DFT results

[SevenNet-l3i5 (machine-learned potential)] VCoCuAl (space group P4mm), (110) surface, 5.9 Å film: γ_surf = 1.91 J m-2
[PET-MAD-S 1.6 (machine-learned potential)] rock-salt TiN (001) surface (space group Fm-3m), 12.6 Å film: γ_surf = 1.30 J m-2
[PET-OMat-S (machine-learned potential)] palladium nickel germanide PdNiGe2 (space group Pmn2_1), (100) surface, 5.2 Å film: γ_surf = 1.04 J m-2
[PET-OMAD-S (machine-learned potential)] YCuAsP (space group P4/nmm), (100) surface, 5.7 Å film: γ_surf = 1.42 J m-2
[PW91] TaNbAsP (010) surface (space group Imm2), 5.2 Å film (remark: doubtful: it includes the strain energy of another functional's geometry): γ_surf = 2.51 J m-2
[PBE] tetragonal BaNi2As2 (space group I4/mmm), (101) surface, 11.5 Å film (remark: doubtful: it includes the strain energy of another functional's geometry): γ_surf = 0.59 J m-2
[PBEsol] ZrSiC2 (10-10) surface (space group P6_3mc), 5.7 Å film: γ_surf = 1.44 J m-2
[PBE] Ti2SiGe (010) surface (space group P-6m2), 7.0 Å film (remark: doubtful: it includes the strain energy of another functional's geometry): γ_surf = 1.70 J m-2
[r²SCAN+D4] Hg2SSe (11-20) surface (space group P3m1), 10.6 Å film (remark: doubtful: it includes the strain energy of another functional's geometry): γ_surf = 0.27 J m-2
[MACE-MPA-0 (machine-learned potential)] intermetallic HfZr3 (0001) surface (space group P6_3/mmc), 10.2 Å film: γ_surf = 1.51 J m-2
[PBE] intermetallic RuFe2Ni (110) surface (space group P4/mmm), 4.2 Å film (remark: doubtful: it includes the strain energy of another functional's geometry): γ_surf = 2.22 J m-2
[LDA] ZnSiN2 (11-20) surface (space group R3m), 9.1 Å film: γ_surf = 1.42 J m-2